First-principles data

cubic AsGa, Ta_{Ga}, charge +1, spin 1/2, about D2d symmetry, nucleus: As with 3 Ga at 2.48 to 2.50 Å and 1 Ta at 2.50 Å, 2.5 Å from the atom with the most spin, mean of 4 alike by r2SCAN on HSE06 geometries -> ⁷⁵As NQCC -74.9 MHz, net unpaired spin inside the atomic Voronoi polyhedron 0.004 electrons